crystal & symmetry & system & method & remark & top optical phonon [cm-1] \\
\hline
FeCo$_{2}$ & #15 & - & MEAM (force field) & without LO-TO splitting & 302 \\
TlCs$_{2}$Cl$_{3}$ & #71 & - & MACE-MPA-0 (machine-learned potential) & without LO-TO splitting & 119 \\
AlNb & #65 & - & r2SCAN meta-GGA & without LO-TO splitting & 321 \\
ZnHgCd$_{2}$Se$_{4}$ & #156 & - & r2SCAN meta-GGA & without LO-TO splitting & 220 \\
Zn$_{4}$AgAu$_{3}$ & #166 & at 20 GPa & HSE06 hybrid DFT & without LO-TO splitting & 204 \\
YInGa & P3m1 & - & HSE06 hybrid DFT & doubtful: it relaxed to a cell whose proportions differ from the given one's by over 8%; without LO-TO splitting & 206 \\
B$_{2}$Al$_{4}$AsSb$_{5}$ & #156 & +2.25% shear strain between [0001] and [1-100] & DFT (PBEsol) & without LO-TO splitting & 539 \\
HgB2C8N8 & P-3m1 & -1.5% biaxial strain in the (0001) plane & rVV10 & without LO-TO splitting & 2269 \\
In$_{2}$SiSTe$_{2}$ & #156 & - & DFT (PBEsol) & doubtful: it relaxed to a cell whose proportions differ from the given one's by over 8%; without LO-TO splitting & 235 \\
InIrMn$_{2}$ & #216 & - & DFT (PBEsol) & not the ground state; without LO-TO splitting & 230 \\
B$_{3}$AlP$_{3}$As & #38 & at 1.5 GPa & r2SCAN meta-GGA & without LO-TO splitting & 717 \\
Cd$_{3}$MgS$_{4}$ & #12 & - & SevenNet-l3i5 (machine-learned potential) & without LO-TO splitting & 261 \\
CdHg3ZnSe5 & R3m & - & Stillinger-Weber (force field) & without LO-TO splitting & 309 \\
Ta$_{2}$Sr$_{2}$O$_{7}$ & #63 & +3.38% shear strain between [100] and [001] & DFT (PBEsol) & without LO-TO splitting & 865 \\
Mg$_{2}$K$_{2}$Si$_{2}$O$_{7}$ & #162 & - & HSE06 hybrid DFT & without LO-TO splitting & 936 \\
Co$_{6}$VTa & #65 & - & r2SCAN meta-GGA & doubtful; without LO-TO splitting & 256 \\
BiAg$_{2}$AsO$_{6}$ & #5 & +2.4% uniaxial strain along [100] & PET-OMat-S (machine-learned potential) & without LO-TO splitting & 589 \\
Cd$_{2}$Ir$_{3}$Zr$_{2}$ & #166 & +1.2% uniaxial strain along [1-100] & PET-OMat-S (machine-learned potential) & without LO-TO splitting & 192 \\
LuNaAs$_{2}$O$_{6}$ & #146 & - & r²SCAN+D3(BJ)-ATM & without LO-TO splitting & 792 \\
Cu$_{2}$Au$_{3}$ & #71 & - & r2SCAN meta-GGA & without LO-TO splitting & 186 \\
P2S3 & Pmn21 & - & PET-MAD-S 1.6+D3(BJ) (machine-learned potential) & without LO-TO splitting & 492 \\
NiB$_{4}$ & #166 & - & r2SCAN meta-GGA & without LO-TO splitting & 967 \\
Si$_{2}$CN$_{4}$ & #41 & -2.4% uniaxial strain along [100] & r2SCAN meta-GGA & without LO-TO splitting & 2334 \\
PbCoFeCr & #216 & on the lattice of CrFeCoGe & r2SCAN meta-GGA & without LO-TO splitting & 317 \\
Ta3W2Co & P4/mmm & - & SevenNet-l3i5 (machine-learned potential) & without LO-TO splitting & 189 \\
AuPdZr$_{4}$ & #97 & on the lattice of Zr4PdCu & PET-OMAD-S (machine-learned potential) & without LO-TO splitting & 289 \\
Ga$_{2}$N & #186 & - & PET-OMAD-S (machine-learned potential) & without LO-TO splitting & 337 \\
Zn$_{3}$Hg$_{2}$S$_{2}$Te$_{3}$ & #44 & - & Stillinger-Weber (force field) & without LO-TO splitting & 415 \\
Ga$_{12}$Ru$_{3}$Fe & #38 & - & HISS & without LO-TO splitting & 339 \\
Al$_{2}$Cu$_{2}$Pd$_{2}$ZrHf & #115 & - & DFT (PBEsol) & without LO-TO splitting & 275 \\
TiSeTe & #216 & - & DFT (PBEsol) & without LO-TO splitting & 276 \\
Pt8NiPd & P4/m & -0.8% biaxial strain in the (001) plane & EAM (force field) & without LO-TO splitting & 191 \\